Task: estimate the PBEsol result for InGaZnO4 (space group R3m) (-2% biaxial strain in the (0001) plane).
Answer: strain energy 8.699 meV atom⁻¹ and direction-averaged in-plane stress σip (positive for tension) -6.005 GPa

Q: What does PET-OMat-S (machine-learned potential) give for Cu2GeHgS2Te2 (space group C2) (+1% (010) biaxial strain)?
A: The strain energy is 0.936 meV atom⁻¹ and the direction-averaged in-plane stress σip (positive for tension) is 0.591 GPa.